{"formula": "Ca/W co-substituted Pca2₁ ZrO₂ (Ca on 6.25% of cation sites, W on 6.25% of cation sites)", "case": "no applied stress, Zr₂₈Ca₂W₂O₆₄ quasirandom supercell (one configuration), homogeneous reversal via polar-spacer layer interchange", "xc": "r2SCAN+rVV10", "remark": "not checked against measurements", "switching barrier [meV per formula unit]": 27.6, "energy of the reversed state relative to the start, with the dopants left in place [meV per formula unit]": -3.6, "spontaneous polarization (half the charge switched along c) [μC/cm²]": 53.1}
{"formula": "low-density amorphous structure of InGaZnO₄ at 4.75 grams per cubic centimetre", "case": "Ga atom (neighbours O at 1.81, 1.86, 1.87 and 1.89 Å; nearest metal Zn at 2.94 Å; 4.55 Å from the defect) at an O vacancy holding one H (charge 0; as H on metal; the missing O was bonded to 2 In and 1 Zn; nearest metals In at 2.1 Å, Zn at 2.5 Å, In at 2.5 Å, Zn at 2.6 Å and Zn at 3.7 Å)", "xc": "HSE06 on r2SCAN geometries", "remark": "a learned potential made the glass; this form is never the stable one in HSE06", "net s spin on the atom (in its PAW sphere) [electrons]": 0.004, "net p spin on the atom (in its PAW sphere) [electrons]": 0.006, "net d spin on the atom (in its PAW sphere) [electrons]": 0.001}
{"formula": "reaction Ir(hfac)(CO)* → Ir(hfac)* + CO* on Ir(100)", "case": "hfac: hexafluoroacetylacetonate", "xc": "harmonic transition-state theory on RPBE//rev-vdW-DF2", "remark": "the barrier may be far too high, as the path may not begin at the reactant's lowest pose", "log10 of the backward rate constant in s⁻¹ (300 °C, per site at unit coverages)": 10.1}
{"formula": "IrSi (iridium monosilicide)", "sg": "Pnma, orthorhombic", "case": "fluorine trapped by the silicon vacancy", "xc": "PBEsol on rescaled r2SCAN geometries", "remark": "not checked against measurements", "log10 of the vacancies per host atom needed to trap half of the F (100 °C)": -29.9, "log10 of the vacancies per host atom needed to trap half of the F (400 °C)": -17.0, "log10 of the vacancies per host atom needed to trap half of the F (800 °C)": -11.0}
{"formula": "clean wurtzite ZnO(101̄0)", "case": "C atom (in C5H7O2; bonded to 3 H and C; one of 2 alike) of reacted acetylacetone (enol) (split into C5H7O2 (on Zn) and H (on O)), surface concentration Γ = 0.75 nm⁻²", "xc": "HSE06 ΔSCF on r2SCAN+rVV10 geometries", "remark": "not checked against measurements; other products may be lower", "core-level C 1s binding-energy shift (relative to C bonded to 3 H and C in gaseous Hacac, a mean over 2 such atoms) [eV]": -0.73}
{"formula": "Si(111), with one CH3 on each top Si atom", "case": "etch step (*Si)3Si(CH3) + HF(g) + H2O(g) → (*Si)2SiF(CH3) + *SiH + H2O(g) (HF breaking the Si-Si back bond, with H2O as the proton's relay), 1.15 nm² cell", "xc": "HSE06-D3(BJ)//r2SCAN+rVV10 with a ωB97M-V cluster correction", "remark": "not checked against measurements; a better way to the gas may need less", "desorption energy of the gaseous product [eV]": 0.20}
{"formula": "cubic scandium oxide", "case": "aluminum replacing scandium next to a missing oxygen atom, C1-symmetric defect with net charge +1", "xc": "DFT (r2SCAN)", "bond length Al-O (the shortest at the defect) [Å]": 1.839, "net spin moment [μB]": 1}
{"formula": "A-lanthanum oxide", "case": "silicon replacing lanthanum next to a missing lanthanum atom, q = -2, point group C1, approximately Cs", "xc": "HSE06 at r2SCAN's lattice", "mean distance from Si to 4 O neighbours (for the defect's Si) [Å]": 1.653}
{"formula": "surface reaction Ni(cyclo[CCHCHCHCH])(NO)(ads) → Ni(NO)(ads) + cyclo[CCHCHCHCH](ads) on NiAl(100) (Al termination)", "xc": "harmonic transition-state theory on r2SCAN+rVV10//rev-vdW-DF2", "remark": "the same calculation in rev-vdW-DF2 missed its lab check on barriers; a lower path, on which other bonds change too, may exist", "log10 of the backward rate constant in s⁻¹ (300 °C, per site at unit coverages)": 6.3}
{"formula": "all-amorphous HfO₂-on-In₃GaZn₂O₈ stack", "case": "In atom (bonded to 5 O at 2.05 to 2.32 Å and 1 H at 2.13 Å; bonded to the added H; 3.3 Å into the amorphous In3GaZn2O8 from the interface) at an O vacancy with added 2 H (charge +2; 1.3 Å into the amorphous In3GaZn2O8 from the interface) in a stack", "xc": "r2SCAN ΔSCF on HSE06 geometries", "remark": "atoms' shifts narrowly missed their lab check; one small model of the interface", "core-level In 3d binding-energy shift (relative to the same atom without the defect) [eV]": 0.46}
{"formula": "amorphous In-Ga-Zn-O (In:Ga:Zn = 2:1:3)", "case": "O atom (bonded to 1 In and 2 Zn at 1.91 to 2.02 Å), quenched sample no. 5, free of defects", "xc": "HSE06 on r2SCAN geometries", "remark": "such values missed their lab check; a learned potential made the glass", "quadrupole coupling C_Q of ¹⁷O [MHz]": 5.06}
{"formula": "HF attack on an In(OH)₂(H₂O)-AsH₂ cluster representing InAs with In–As bond rupture in aqueous medium", "case": "no additional explicit waters, 1 M etchant, path with the incoming group binding the metal first", "xc": "LC-ωPBE-D3(BJ)/SMD//B3LYP-D4", "remark": "this method missed its lab check; the change with temperature is unreliable; the metal has fewer neighbors than in many solids, so may react far more easily than its film; the metal may hold too few waters; ωB97M-V's barriers on metals are below measured ones", "log10 of the Eyring rate per bond in s⁻¹ (80 °C, 1 mol/L of etchant)": -2.0}
{"formula": "Mo2C", "sg": "Pbcn", "case": "dissolved Cr, rich limits set by the pure elements or spontaneous vacancies, ignoring other compounds", "xc": "optB86b-vdW on r2SCAN geometries", "remark": "the same calculation in r2SCAN missed its lab check", "equilibrium activation energy of diffusion by Mo vacancies, from its most stable site (Mo-rich) [eV]": 5.28, "equilibrium activation energy of diffusion by Mo vacancies, from its most stable site (C-rich) [eV]": 5.00}
{"formula": "gas-phase abstraction from Sn(CH₃)₄ by atomic chlorine to form Sn(CH₂)(CH₃)₃ and HCl", "xc": "PW6B95-D3(BJ)//ωB97X-D3(BJ)", "reaction enthalpy at 298 K [kJ/mol]": -1.5}
{"formula": "amorphous In-Ga-Zn-O (In:Ga:Zn = 5:1:3)", "case": "O atom (bonded to 2 In and 1 Zn at 1.98 to 2.05 Å), quenched sample no. 5, free of defects", "xc": "HSE06 on r2SCAN geometries", "remark": "such values missed their lab check; a learned potential made the glass", "quadrupole coupling C_Q of ¹⁷O [MHz]": 5.63}
{"formula": "Ru(0001) fully covered with fcc-site H", "case": "N atom (in C12H31MoN4, which has no bond to the surface; bonded to C and Mo; one of 2 alike) of reacted Mo(NtBu)2(NMe2)2 (turned into C12H31MoN4 (with H from the slab, with no bond to the surface)), surface concentration Γ = 0.63 nm⁻²", "xc": "r2SCAN on r2SCAN+rVV10 geometries", "remark": "other products may be lower", "Bader charge of N (ground state) [e]": -1.15, "range of the initial-state N 1s shifts over the like atoms (highest less lowest) [eV]": 0.15}
{"formula": "bare TiSi₂ (001) substrate (C54 phase)", "case": "C atom (bonded to 3 H and C, and to Ti of the surface) of intact adsorbed Ta(NtBu)(NEt2)3, surface concentration Γ = 0.64 nm⁻²", "xc": "r2SCAN ΔSCF on r2SCAN+rVV10 geometries", "remark": "its lab check passed, but had no case like this; the thin slab distorts; the surface is metastable, as it has a lower form; partly dissociated, with a bond stretched by over 18%; at best metastable, as a reacted form is lower; a bond of the surface opens", "core-level C 1s binding energy (from the Fermi level, calibrated to one measured line) [eV]": 285.08}
{"formula": "pristine Al(111)", "case": "ordered monolayer of the alkyne C8H6 (R-C≡CH → RCC* + ½ H2, R = phenyl), surface density 4.84 molecules per nm², 2 in each cell", "xc": "r2SCAN+rVV10 on rev-vdW-DF2 geometries", "remark": "not checked against measurements", "work function of the uncoated surface [eV]": 4.16}
{"formula": "alpha-quartz germanium dioxide", "sg": "P3₁21, trigonal", "case": "fluorine replacing oxygen, spin magnetic moments of 1 and 0 μB in charge states 0 and -1, respectively, metastable in charge state 0", "xc": "hybrid DFT (HSE06)", "remark": "one charge is never the lowest (negative U); it has rearranged away from the named sites; one vibration describes it poorly; such values missed their lab check", "Huang Rhys factor (charge 0, from the geometry of charge -1)": 130, "effective phonon energy (charge 0, along the 0/-1 configuration coordinate) [meV]": 16, "Huang Rhys factor (charge -1, from the geometry of charge 0)": 79, "effective phonon energy (charge -1, along the 0/-1 configuration coordinate) [meV]": 26, "emission width at 0 K (hole capture at charge -1) [eV]": 0.48}
{"formula": "β-Si₃N₄ (101̄0) facet functionalized with NH₂ at 4.5/nm² and NH at 4.5/nm²", "case": "intact adsorbed AlMe3, surface concentration Γ = 0.76 nm⁻²", "xc": "r2SCAN on r2SCAN+rVV10 geometries", "shift of the vacuum level by the adsorbate (relative to the adsorbate-free surface) [eV]": 0.65}
{"formula": "AlMe2(OiPr) adsorbed on bare θ-TaN(0001), ending in Ta", "case": "molecular adsorption, coverage 1.12 nm⁻²", "xc": "r2SCAN+rVV10", "remark": "this method missed its lab check; counts from the monomer, though the vapour can be largely dimers; the surface is metastable, as it has a lower form; at best metastable, as a reacted form is lower in r2SCAN+rVV10", "adsorption energy (negative if bound) [eV]": -3.39}
{"formula": "clean GaN(11-20)", "case": "reaction Mg(C5H5)2(g) → MgC5H5* + C5H5* (dissociative adsorption; MgC5H5 goes to the Ga atom and C5H5 to the N atom) at two bonded surface atoms (bare Ga and bare N), 1.14 nm² cell", "xc": "RPBE//r2SCAN+rVV10", "remark": "not checked against measurements", "adsorption energy before reaction (negative if bound) [eV]": 0.12}
{"formula": "Ta₂Si (ditantalum silicide)", "sg": "I4/mcm, tetragonal", "case": "free-standing [100] NW (diameter 0.63 nm), 12 atoms/cell, cell formula Ta₈Si₄", "xc": "DFT (r2SCAN)", "remark": "not checked against measurements; magnetic here, unlike the bulk, perhaps spuriously", "excess energy over the bulk crystal (0 K) [eV/atom]": 1.830, "excess energy per nominal surface area (0 K) [J/m²]": 2.88}
{"formula": "near-interface Si dangling bond with three C back-bonds at Al₂O₃/4H-SiC(0001)", "case": "0.8 Å into the 4H-SiC from interface 1, the Si face, (0001), of 4H-SiC against Al2O3, total charge 0, reaction: Si• + NH3 → Si-NH2 + H", "xc": "r2SCAN+rVV10", "remark": "one path at one site in one model; an end point may not be fully relaxed; the path dips below its start; not checked against measurements", "energy of the initial state relative to the neutral dangling bond alone and NH3 in the gas [eV]": -0.08}
{"formula": "α-cristobalite SiO₂(101) slab bearing 4.9 single silanols (≡Si-OH) per square nanometer of surface", "case": "band of the Si-O stretch of O bonded to Hf and Si (mixed with the Hf-O stretch of O bonded to Hf and Si; one mode per cell) at the reacting site before the step O-HfCl3* + H2Se → O-HfCl2(SeH)* + HCl (earlier: HfCl4 binds at O-H and loses Cl as HCl), supercell cross-section 1.6 nm²", "xc": "rev-vdW-DF2", "mean length of the stretching bonds [Å]": 1.631}
{"formula": "Rh(cyclo[CH2CHCHCHCHCH])(MeCp) adsorbed on Rh(100)", "xc": "RPBE//rev-vdW-DF2", "remark": "the same calculation in rev-vdW-DF2 missed its lab check; a bond is so stretched that an adsorbate may be little more than its pieces", "formation energy (against Rh(s), CH4(g) and H2(g)) [eV]": 13.37}
{"formula": "interstitial oxygen just below the Co/Si-terminated (110) surface of CoSi₂", "case": "most favorable subsurface site in the top 2.15 Å for the most weakly adsorbed atom at a coverage of 4.9 O atoms per nm² (4 per supercell), the rest left on the surface", "xc": "rev-vdW-DF2", "remark": "a whole plane shifted sideways, so it may depend on the slab's size", "vibrational frequency of O in the fixed host (lowest of three modes) [cm⁻¹]": 270, "vibrational frequency of O in the fixed host (middle of three modes) [cm⁻¹]": 626, "vibrational frequency of O in the fixed host (highest of three modes) [cm⁻¹]": 664}
{"formula": "pristine Au(111)", "case": "ordered monolayer of the phosphonic acid C4H11O3P (R-PO(OH)2 → RPO3* + H2, R = butyl)", "xc": "optB88-vdW on rev-vdW-DF2 geometries", "remark": "not checked against measurements; without the herringbone reconstruction; a small difference, which magnifies errors", "reaction energy per added molecule (on going from 3.43 to 3.92 per nm², negative if favourable) [eV]": 1.4, "reaction energy per added molecule (on going from 3.92 to 4.58 per nm², negative if favourable) [eV]": 0.9}
{"formula": "decomposition of chemisorbed or physisorbed RuH₂(PF₃)₂ to surface-bound RuH(PF₃)₂ and H on Al/Ru-terminated RuAl(110)", "xc": "rev-vdW-DF2", "remark": "this method missed its lab check; a bond is so stretched that an adsorbate may be little more than its pieces; a ligand is bound by another atom than usual", "activation barrier from the adsorbed reactant [eV]": 0.30}
{"formula": "a free-standing (110) film of 6 cation layers cut from tetragonal (P42/nmc) Hf0.5Zr0.5O2", "case": "indexed on a 3.6 × 3.6 × 5.2 Å cell, Hf and Zr in alternate planes, with 2 × (O replaced by NH) on each face per 26 Å² cell", "xc": "HSE06 on r2SCAN+rVV10 geometries", "remark": "not checked against measurements; the bare film is only metastable; it may have no barrier to the lower form; sensitive to the arrangement of H; only metastable", "change in ionisation energy from the bare film (from the bulk band edge, mean of both faces) [eV]": -2.20}
{"formula": "amorphous In-Ga-Zn-O (In:Ga:Zn = 1:1:2)", "case": "O atom (neighbours Ga at 1.82 Å (which has 3 O), Zn at 1.90 Å (4 O), Zn at 1.98 Å (5 O); 5.04 Å from the defect) at an O vacancy (charge +1; the missing O was bonded to 2 Ga and 1 Zn; nearest metals Ga at 1.9 Å, Zn at 2.3 Å, Ga at 2.4 Å, Zn at 3.1 Å and Ga at 3.5 Å)", "xc": "HSE06 on r2SCAN geometries", "remark": "not checked against measurements; a learned potential made the glass; this form is never the stable one in HSE06", "isotropic ¹⁷O hyperfine coupling [MHz]": -47.5, "principal ¹⁷O hyperfine value (smallest in size) [MHz]": -36.9, "principal ¹⁷O hyperfine value (middle in size) [MHz]": -37.2, "principal ¹⁷O hyperfine value (largest in size) [MHz]": -68.2}
{"formula": "amorphous form of Ga₂O₃", "case": "Ga atom (bonded to 5 O; 3.78 Å from the defect) at an O vacancy holding one H (charge +1; as H on metal; the missing O was bonded to 3 Ga; nearest metals Ga at 1.9 Å, Ga at 1.9 Å, Ga at 2.2 Å, Ga at 3.2 Å and Ga at 3.4 Å)", "xc": "HSE06 on r2SCAN geometries", "remark": "such values missed their lab check; a learned potential made the glass", "quadrupole coupling C_Q of ⁷¹Ga [MHz]": -11.1}